DFT (r2SCAN) run on amorphous InGaZnO4 of low density (5.24 g/cm³), Zn atom (bonded to 4 O; 2.27 Å from the defect) at an O vacancy holding one H (charge +1; as H on metal; the missing O was bonded to 2 In and 2 Zn; nearest metals In at 2.0 Å, Zn at 2.2 Å, In at 2.2 Å, Zn at 2.3 Å and Ga at 3.4 Å) (remark: such values missed their lab check; a learned potential made the glass) finished: ⁶⁷Zn NQCC (C_Q) = -33.8 MHz, quadrupole asymmetry parameter η = 0.83